Simulation summary

r2SCAN+rVV10 on rescaled r2SCAN geometries predicts that P bound to the N vacancy in dititanium nitride (P4_2/mnm, tetragonal) (P coordination: 6 Ti, incl. E_f(V_N) vs. elemental N, P source: PH3, H2 released) (remark: not checked against measurements) has an E_sol (no ZPE) of 3.20 eV and an energy of dissolution (r2SCAN ZPVE included) of 3.04 eV. ωB97M-V/C-PCM//B3LYP-D4 predicts that the aqueous cleavage of the Si-H bond of Si(SiH3)3-H (a cluster model of silicon) by OH⁻ (6 further explicit waters, etchant at 1 mol/L, an alternative to the lowest path found, associative path) (remark: this method missed its lab check) has a free energy of activation ΔG_act (25 °C, max. rise from reactants or any prior minimum) of 84.4 kJ mol⁻¹. RPBE on r2SCAN geometries predicts that Na migration by the vacancy mechanism in Nb4N3 (I4/mmm) (on Nb's site, paired with a vacancy of Nb, rich limits set by the pure elements or spontaneous vacancies, ignoring other compounds) (remark: the same calculation in r2SCAN missed its lab check; diffusion in real samples may be far faster) has an activation energy of diffusion with equilibrium vacancies, Nb-rich of 4.75 eV and an activation energy of diffusion with equilibrium vacancies, N-rich of 3.38 eV. LAK on r2SCAN geometries predicts that a Ga atom (bonded to 4 O; 3.71 Å from the defect) (the lower in coupling of 2 such) at interstitial H (charge +1; as a hydroxyl; nearest metals Ga at 2.5 Å, Ga at 2.6 Å, In at 2.8 Å, Ga at 2.8 Å and In at 2.9 Å) in amorphous oxide of In and Ga in the atomic ratio 1:5 (remark: such values missed their lab check; a learned potential made the glass) has a ⁷¹Ga NMR quadrupolar coupling parameter C_Q of -9.5 MHz. r2SCAN+rVV10 gives the etch step (*Si)2(*SiH)Si• + FNO(g) → (*Si)2(*SiH)SiF + NO(g) (the dangling bond taking F from FNO) on dimerized Si(100)-(2×1) with one terminal Si-H bond per dimer atom (simulation cell of 1.18 nm²) (remark: its k-points omit Γ, so the gap may be too wide) an E_HOMO − E_vac of the slab before reaction of -5.11 eV and a lowest unoccupied level of the slab relative to the vacuum level before reaction of -3.98 eV. LAK on r2SCAN geometries predicts that a Ga atom (bonded to 4 O; 2.99 Å from the defect) at interstitial H (charge -1; as H on metal; nearest metals Zn at 1.6 Å, Zn at 1.9 Å, Ga at 2.5 Å, Zn at 2.6 Å and Ga at 3.0 Å) in amorphous In-Ga-Zn oxide (In:Ga:Zn = 1:1:2) (remark: such values missed their lab check; a learned potential made the glass; usually not the lowest form at this charge) has a ⁷¹Ga NMR quadrupolar coupling parameter C_Q of -11.1 MHz. TASK predicts that a vacant Ge site near the interface between a SiO2 layer and the underlying Si0.75Ge0.25(110) held at the in-plane lattice constant of Si (Si0.75Ge0.25 side of interface 1, d = 2.9 Å, NN = 1 Ge + 3 Si) (remark: one site in one model; one charge is only metastable; the defect moves or rebonds away from this site; not converged with the cell's size; the same calculation in HSE06 missed its lab check) has a +2/0 trap level above the Si0.75Ge0.25 valence band edge of -0.39 eV and a -2/-3 trap level above the Si0.75Ge0.25 valence band edge of 1.13 eV. PBEsol + non-self-consistent spin-orbit coupling on rescaled r2SCAN geometries gives a self-supporting film (orientation (100), thickness 1.68 nm) of platinum silicide (Pnma, orthorhombic) (24 atomic planes, both surfaces ending in Si 0.96 Å above the adjacent Pt plane as cut) an electronic density of states at the Fermi energy, N(EF) of 0.266 states/(eV atom). r2SCAN+rVV10 gives a top Li atom (originally bonded to 5 F) carrying 1 DME (DME = 1,2-dimethoxyethane) on LiF(100) (1.18 nm² cell) an atomic charge of Li from Bader analysis of 0.92 e, a total Bader charge on the ligands of -0.01 e, an outward atomic displacement of Li of 0.21 Å, a shortest Li–surface bond length of 2.00 Å and a no. of Li-surface bonds left of 5. PBEsol + dilute-defect thermodynamics predicts that Al6Re (Cmcm) (0.2 at.% excess Al) (remark: the same calculation in r2SCAN missed its lab check on diffusion in compounds; a lower path may exist; may depend on the cell's size) has a Q2V,eff (∥ c, 300 °C), E_f,2V + Em,2V of 3.82 eV. r2SCAN+rVV10 gives a single H atom on free-standing graphene with a 5-7-7-5 (Stone-Wales) defect (landing-site geometry) a guest harmonic frequency ω (highest mode, sheet held rigid) of 2807 cm^-1, a 2nd highest harmonic normal-mode frequency of the guest with all host atoms fixed of 1095 cm^-1 and a 3rd highest guest harmonic frequency in the rigid-membrane approximation of 1063 cm^-1. DFT (r2SCAN) predicts that indium(III) nitride (P6_3mc, hexagonal) (wurtzite, (10-10)[-12-10] shear, all other stress components relaxed) has a strain perpendicular to the slip plane at a shear strain of 21% of 2.3 %, a strain perpendicular to the slip plane at a shear strain of 24.5% of 2.8 %, a strain perpendicular to the slip plane at a shear strain of 26.2% of 3.0 % and a strain perpendicular to the slip plane at a shear strain of 28% of 3.2 %.